DFT results

[rev-vdW-DF2] monoclinic HfSnP2I2 (Pm): DOS near EF (about ±0.2 eV) = 0.366 states/eV per atom
[BLYP] Ruddlesden-Popper Sr2ZrO4 (I4/mmm), -3% biaxial strain in the (001) plane: mean atomic volume = 16 Å³/atom
[DFT (PBE)] cubic AgTaO3, -2% equibiaxial strain in (001): computed Eg (direct) = 2.162 eV
[r2SCAN+rVV10] cubic indium aluminum oxide (InAlO3) (Pm-3m): bulk modulus B0 = 210 GPa
[r2SCAN meta-GGA] monoclinic TaW3Ag intermetallic (Cm), [001] axis strained uniaxially by +2%: distance from Ag to its farthest first-shell neighbor = 3.245 Å, mean transverse normal strain = -0.552 %
[SevenNet-0 (machine-learned potential)] tetragonal cadmium scandium gallium carbide (CdScGaC2) (P-4m2): mean atomic volume = 15 Å³/atom
[r2SCAN meta-GGA] TiPtS4 (C2/m), on the lattice of ZrPtS4: computed Eg (direct) = 0.744 eV
[DFT (PBEsol)] orthorhombic CrGa4 intermetallic (Immm) (remark: not the ground state): mean atomic volume = 17 Å³/atom